First-principles data

Crystal & Space group & Theory & Remark & Mixing energy relative to WO$_3$ and MoO$_3$ in the P21/c structure [meV atom⁻¹] \\
\hline
ordered Mo$_{0.75}$W$_{0.25}$O$_3$ & P1, #1 & B3LYP & doubtful: it includes the strain energy of another functional's geometry & 3.200 \\